DFT results

DFT (PBE) predicts that monoclinic W4Nb3 intermetallic (No. 12) has a density of states within about 0.2 eV of the Fermi level of 0.489 states/eV per atom.

DFT (PBEsol) predicts that NbRu2Al (Fm-3m) has a density of states within about 0.2 eV of the Fermi level of 0.080 states/eV per atom, a shear modulus (Hill average) of 126.1 GPa, a Young's modulus (Hill average) of 323.9 GPa, an elastic constant C11 of 431.3 GPa, an elastic constant C12 of 160.2 GPa and an elastic constant C44 of 120.1 GPa.